First-principles data

compound & functional & length of the breaking O-C bond in the transition state [angstrom] & magnitude of the imaginary vibrational wavenumber at the saddle point, slab kept rigid [cm-1] & q_ads(TS), net Bader charge [e] & ZPE(TS) − ZPE(reactant state) [eV] \\
\hline
the reaction CF2O* → CF2* + O* on Pt(111) & rev-vdW-DF2 & 2.70 & 92 & -0.61 & -0.06 \\